{"formula": "CsCl-type InBi", "xc": "r²SCAN", "total magnetic moment per atom [μB per atom]": 0.00}
{"formula": "rock-salt PbSe", "sg": "Fm-3m", "xc": "r2SCAN+rVV10", "total magnetic moment per atom [μB per atom]": 0.00}
{"formula": "V2Si2O7", "sg": "P-1", "xc": "HSE", "total magnetic moment per atom [μB per atom]": 0.00}
{"formula": "Sc7Rh2Se2", "sg": "Imm2", "xc": "r2SCAN+rVV10", "total magnetic moment per atom [μB per atom]": 0.00}
{"formula": "Nb5V", "sg": "C2/m", "xc": "r²SCAN", "total magnetic moment per atom [μB per atom]": 0.00}
{"formula": "Li3Ni4SbO8", "sg": "I4/mmm", "xc": "HSE", "total magnetic moment per atom [μB per atom]": 0.00}
{"formula": "orthorhombic MgFeTi4O10", "sg": "Amm2", "xc": "HSE", "total magnetic moment per atom [μB per atom]": 0.00}
{"formula": "CaAg2Cd9", "sg": "I41/amd", "xc": "r²SCAN", "total magnetic moment per atom [μB per atom]": 0.00}
{"formula": "tetragonal Sm4Cd3", "sg": "I4/mmm", "xc": "r²SCAN", "remark": "4f moments left out; the magnetic order is undecided", "total magnetic moment per atom [μB per atom]": 0.00}
{"formula": "triclinic Fe9O10", "sg": "P-1", "xc": "HSE", "total magnetic moment per atom [μB per atom]": 0.00}
{"formula": "Rb2Te5", "sg": "C2/m", "xc": "r2SCAN+rVV10", "total magnetic moment per atom [μB per atom]": 0.00}
{"formula": "orthorhombic CsLi2Sb", "sg": "Pmmn", "xc": "r2SCAN+rVV10", "total magnetic moment per atom [μB per atom]": 0.00}
{"formula": "monoclinic MgNiGe2O6", "sg": "C2/c", "xc": "r2SCAN+U", "total magnetic moment per atom [μB per atom]": 0.00}
{"formula": "rhombohedral NiPdF6", "sg": "R-3", "xc": "r2SCAN+U", "total magnetic moment per atom [μB per atom]": 0.25, "experiment": "saturation moment per atom = 0.177 μB (LiSbF6 type, 4.2 K, magnetization vs 1/H)"}
{"formula": "BaPd3P2", "sg": "C2/m", "xc": "r2SCANh", "total magnetic moment per atom [μB per atom]": 0.00}
{"formula": "tetragonal BaCaCoN2", "sg": "P4/nmm", "xc": "r²SCAN", "total magnetic moment per atom [μB per atom]": 0.00}